DFT results

- Ta₅NbMo₆ (Immm, #71): LDA (remark: doubtful: it includes the strain energy of another functional's geometry) formation enthalpy -0.17 eV atom⁻¹